Simulation summary

We ran HSE06 on O substituting for N (next to 4 Cr, 1 Ti and 1 Zr) in CrTiZrN3 (I4mm) (1 in 15) (remark: doubtful) and found that its net spin moment of the cell is 12.81 μB and its largest spin moment on one atom is 3.131 μB.
We ran rMS-RPBEl on Sn substituting for Al in CuAlSSe (Cc) (1 in 10) and found that its net spin moment of the cell is 0.997 μB and its largest spin moment on one atom is 0.178 μB.